First-principles data

[r²SCAN] Ti8ON7 (Fm-3m): electrons per atom (filled shells, Ti 3d) = 2.5, band centre from the Fermi level (filled shells, Ti 3d) = -3.98 eV, electrons per atom (filled shells, O 2p) = 5.0, band centre from the Fermi level (filled shells, O 2p) = -6.75 eV, electrons per atom (filled shells, N 2p) = 4.2, band centre from the Fermi level (filled shells, N 2p) = -5.66 eV
[r2SCAN+rVV10] Ca2SnSe3 (Immm): electrons per atom (filled shells, Sn 5s) = 1.9, band centre from the valence band top (filled shells, Sn 5s) = -5.68 eV, electrons per atom (filled shells, Sn 5p) = 1.7, electrons per atom (filled shells, Se 4p) = 5.1, band centre from the valence band top (filled shells, Se 4p) = -2.73 eV
[r²SCAN] Sc6CuSe2 (P-62m): electrons per atom (filled shells, Sc 3d) = 2.0, band centre from the Fermi level (filled shells, Sc 3d) = -1.39 eV, electrons per atom (filled shells, Cu 3d) = 9.6, band centre from the Fermi level (filled shells, Cu 3d) = -3.70 eV, electrons per atom (filled shells, Se 4p) = 4.7, band centre from the Fermi level (filled shells, Se 4p) = -5.08 eV
[r²SCAN] Sr2(PO4)I (P21/c): electrons per atom (filled shells, P 3p) = 1.0, band centre from the valence band top (filled shells, P 3p) = -5.12 eV, electrons per atom (filled shells, O 2p) = 5.1, band centre from the valence band top (filled shells, O 2p) = -2.81 eV, electrons per atom (filled shells, I 5p) = 5.7, band centre from the valence band top (filled shells, I 5p) = -0.75 eV
[r²SCAN] Fr2Pb2Ge2O7 (P-3m1): electrons per atom (filled shells, Pb 6s) = 1.7, band centre from the valence band top (filled shells, Pb 6s) = -5.19 eV, electrons per atom (filled shells, Pb 6p) = 1.2, band centre from the valence band top (filled shells, Pb 6p) = -2.04 eV, electrons per atom (filled shells, Ge 4s) = 0.5, band centre from the valence band top (filled shells, Ge 4s) = -6.72 eV
[r²SCAN] Nb2V4Zn3N3 (C2/c): electrons per atom (filled shells, N 2p) = 4.1, band centre from the Fermi level (filled shells, N 2p) = -6.39 eV
[r2SCAN+rVV10] Rb2LiLaCl6 (Fm-3m): electrons per atom (filled shells, Rb 4p) = 6.0, band centre from the valence band top (filled shells, Rb 4p) = -8.81 eV, electrons per atom (filled shells, La 5d) = 1.7, electrons per atom (filled shells, La 4f) = 0.2, band centre from the valence band top (filled shells, La 4f) = -0.67 eV, electrons per atom (filled shells, Cl 3p) = 5.6
[r2SCAN+rVV10] Eu2Cd2As3 (C2/m): electrons per atom (filled shells, Eu 5d) = 1.6, electrons per atom (filled shells, Eu 4f) = 6.9, band centre from the Fermi level (filled shells, Eu 4f) = -0.41 eV, electrons per atom (filled shells, Cd 4d) = 10, band centre from the Fermi level (filled shells, Cd 4d) = -9.74 eV, electrons per atom (filled shells, As 4s) = 1.6
[r²SCAN] Ta4NiGa (I422): electrons per atom (filled shells, Ga 4p) = 2.7, band centre from the Fermi level (filled shells, Ga 4p) = -3.28 eV
[r²SCAN] Mg4TiAu5 (Pmmm): electrons per atom (filled shells, Ti 3d) = 2.9, band centre from the Fermi level (filled shells, Ti 3d) = -1.80 eV, electrons per atom (filled shells, Au 5d) = 9.8, band centre from the Fermi level (filled shells, Au 5d) = -5.11 eV
[r2SCAN+rVV10] C8H7KO2Se (P21/c): electrons per atom (filled shells, K 3p) = 6.0, band centre from the valence band top (filled shells, K 3p) = -12.77 eV, electrons per atom (filled shells, H 1s) = 0.7, band centre from the valence band top (filled shells, H 1s) = -6.16 eV, electrons per atom (filled shells, C 2p) = 2.7, band centre from the valence band top (filled shells, C 2p) = -5.55 eV
[r²SCAN] Y8Si3PS4 (R-3m): electrons per atom (filled shells, Y 4d) = 2.0, electrons per atom (filled shells, Si 3p) = 3.2, band centre from the Fermi level (filled shells, Si 3p) = -1.61 eV, electrons per atom (filled shells, P 3p) = 4.0, band centre from the Fermi level (filled shells, P 3p) = -2.94 eV, electrons per atom (filled shells, S 3p) = 4.7
[r2SCAN+rVV10] KNaReCl6 (P-31c): electrons per atom (filled shells, K 3p) = 6.0, band centre from the valence band top (filled shells, K 3p) = -12.37 eV, electrons per atom (filled shells, Re 5d) = 4.9, band centre from the valence band top (filled shells, Re 5d) = -2.97 eV, electrons per atom (filled shells, Cl 3p) = 5.5, band centre from the valence band top (filled shells, Cl 3p) = -2.67 eV
[r2SCAN+rVV10] Sc(OH)Br2·5H2O (P-1): electrons per atom (filled shells, Sc 3d) = 1.1, band centre from the valence band top (filled shells, Sc 3d) = -3.87 eV, electrons per atom (filled shells, O 2p) = 5.0, band centre from the valence band top (filled shells, O 2p) = -4.39 eV, electrons per atom (filled shells, H 1s) = 0.4, band centre from the valence band top (filled shells, H 1s) = -7.21 eV
[r2SCAN+U+rVV10] KNiRuCl6 (P312): electrons per atom (filled shells, K 3p) = 6.0, band centre from the valence band top (filled shells, K 3p) = -12.92 eV, electrons per atom (filled shells, Ni 3d) = 8.3, band centre from the valence band top (filled shells, Ni 3d) = -4.21 eV, electrons per atom (filled shells, Ru 4d) = 6.6, band centre from the valence band top (filled shells, Ru 4d) = -2.25 eV
[r²SCAN] Ti2NiN (Cmcm): electrons per atom (filled shells, Ti 3d) = 2.7, band centre from the Fermi level (filled shells, Ti 3d) = -2.52 eV, electrons per atom (filled shells, Ni 3d) = 8.8, band centre from the Fermi level (filled shells, Ni 3d) = -2.01 eV, electrons per atom (filled shells, N 2p) = 4.1, band centre from the Fermi level (filled shells, N 2p) = -5.39 eV